DFT results

compound	system	theory	remark	out-of-plane IR intensity per cell [km/mol]
amorphous SiO2 with 4.1 OH per nm²	band of the umbrella of CH3 bonded to O (mixed with the scissor of CH2 bonded to two C; 3 modes per cell) at the reacting site after the step O-H* + Si(nPr)(OMe)3 → O-Si(nPr)(OMe)2* + MeOH, 1.5 nm² cell	PBEsol	not checked against measurements; one small patch, and a learned potential made the glass; the product may have lower forms	4.1
Si(100)-(2×1), with one H on each dimer atom	band of the rock of CH3 bonded to Si (mixed with the antisymmetric Si-C stretch of CH3 bonded to Si; the 2nd highest in wavenumber of 3 such; 2 modes per cell) at the reacting site after the step Si-H* + SiMe3(NMe2) → Si-SiMe3* + HNMe2, 1.2 nm² cell	PBEsol	not checked against measurements; the product may have lower forms	2.1
β-Si3N4(0001) with 6.0 NH2/nm² and 6.0 NH/nm²	band of the scissor of NH2 bonded to two Si (one mode per cell) at the reacting site after the step N-MoF5* + NH3 → N-MoF4(NH2)* + HF (earlier: MoF6 binds at N-H and loses F as HF; one surface proton had also moved), 1.5 nm² surface cell	rev-vdW-DF2	not checked against measurements; the product may have lower forms	17